K2PtAs2 (space group #63) by r2SCAN+rVV10 → density 4.78 g/cm³, cohesive energy 3.41 eV/atom
PdCl4 (space group #65) by r2SCAN+rVV10 → density 3.79 g/cm³, cohesive energy 2.46 eV/atom, states at Fermi level 0.22 per eV per atom